the Ti2TaC3(100) surface (Cmmm) (slab: large) was studied in learned potential, on a structure that it relaxed and DFT didn't, where its machine-learning force field (MLFF) adsorption energy ΔE_ads of H at a geometry relaxed only with the MLFF equals 0.21 eV.

Within learned potential, on a structure that it relaxed and DFT didn't, the Sc2Ga4O9(100) surface (C2/m) is found to have a machine-learning force field (MLFF) adsorption energy ΔE_ads of H at a geometry relaxed only with the MLFF of 1.37 eV.